Computed values

According to DFT-r2SCAN, a (100)-oriented surface of orthorhombic ordered InSe0.5S0.5 (Pmn21) (10.1 Å thick) has a surface energy of 0.6 J/m2. According to DFT-HSE06, the Ca_Ti defect in cubic Ti-Pt compound Ti3Pt (Pm-3n) (1 in every 24 substituted) has a density of states within about 0.4 eV of the Fermi level of 0.787 states/eV per atom. According to DFT-HSE06, a neutral Ti vacancy in Ti2ZnSb3 (P-4m2) (24-atom cell) has a density of states within about 0.4 eV of the Fermi level of 0.486 states/eV per atom. According to r2SCAN+rVV10, orthorhombic TiSnS2Se2 (Imm2) has a density of states within about 0.4 eV of the Fermi level of 0.186 states/eV per atom. At the DFT-r2SCAN level, the neutral V_Ti defect (site 1 of 2) in orthorhombic ordered Zr0.625Ti0.375N (Cmm2) (periodic cell with 32 atoms) shows a mean outward shift of the defect site's first shell of neighbours of 0.111 Å and a largest shift of a host atom of 0.156 Å. At the DFT-HSE06 level, tetragonal Er-Ru-Au-Sn compound ErRuAuSn (I-4m2) (remark: doubtful: the cell and its end members may not have kept one structure) shows an energy of mixing from ErAu2Sn and ErRu2Sn in the Fm-3m structure of 208.5 meV/atom. At the DFT-r2SCAN level, the neutral Zr_Hf defect in tetragonal ordered Hf0.5Zr0.5O2 (I41/amd) (periodic cell with 24 atoms) shows a mean outward shift of the defect site's first shell of neighbours of 0.015 Å and a largest shift of a host atom of 0.015 Å. At the PET-MAD-S 1.6 (machine-learned potential) level, a (010)-oriented surface of monoclinic HgZn3SSe3 (Cm) (10.0 Å thick) shows a surface energy of 0.4 J/m2. According to PET-MAD-S 1.6 (machine-learned potential), tetragonal Sr-Ca-Au compound SrCa2Au (P4mm) has a volume of 35 Å³/atom. At the DFT-r2SCAN level, the Ga_In defect (site 1 of 2) in triclinic copper zinc indium sulfide CuZn3InS5 (P1) (1 in every 4 substituted) shows a substitution energy of -0.2 eV. According to DFT-HSE06, rhombohedral InGa5BAs7 (R3m) has a computed gap between filled and empty levels of 0.017 eV. According to vdW-DF3-opt2, an ultrathin sheet of orthorhombic AuHS (Aem2) (layer count 2) has an ionization potential of 4.8 eV. At the DFT (LDA) level, Hg substituting for Ag in Ag2GeSTe2 (Cm) (1 in 12) (remark: doubtful: it includes the strain energy of another functional's geometry) shows a substitution energy of -0.1 eV. At the DFT-r2SCAN level, a (110)-oriented surface of tetragonal Sc-Ir-Sn compound Sc3Ir2Sn (P4/mmm) (8.8 Å thick) shows a work function of 3.9 eV. At the DFT-r2SCAN level, a (100)-oriented surface of tetragonal lanthanum iron iridium silicide LaFeIrSi2 (I-4m2) (12.2 Å thick) (remark: doubtful) shows a work function of 3.8 eV. At the DFT-PBEsol level, a (001)-oriented surface of orthorhombic Ba-Ni-Ga compound BaNiGa2 (Cmcm) (7.1 Å thick) shows a work function of 3.4 eV.